First-principles data

Crystal & Space group & Case & Theory & Remark & Isotropic ⁸⁷Sr hyperfine coupling a [MHz] & Axial ⁸⁷Sr hyperfine coupling b (A∥ = a + 2b) [MHz] \\
\hline
m-HfO2 & - & defect pair of a substitutional carbon impurity at the oxygen site and a substitutional strontium impurity at the hafnium site, charge -1, spin 1/2, on the O site with 3 Hf at a mean 2.08 Å, about C1 symmetry, nucleus: Sr with 6 O at 2.27 to 2.48 Å, part of the defect, 2.86 Å from the atom with the most spin & DD-PBE0 on HSE06 geometries & the isotropic part lacks core polarization & 1.82 & -0.27 \\
tetragonal SrTiO3 & - & substitutional rhodium impurity at the titanium site, charge 0, spin 1/2, about C1 symmetry, nucleus: Sr with 12 O at 2.64 to 2.88 Å, 3.36 Å from the atom with the most spin & PBEsol on HSE06 geometries & some of the distortion may be the host's own; the isotropic part lacks core polarization & -0.73 & -0.24 \\
wurtzite GaN & P63mc & Sr on Ga's site, charge +1, spin 1, about Cs symmetry, nucleus: Sr with 5 N at 2.30 to 3.00 Å, part of the defect, 2.34 Å from the atom with the most spin & HSE06 hybrid DFT & rough, as it's sensitive to the k-mesh; the isotropic part lacks core polarization & -24.9 & -5.35 \\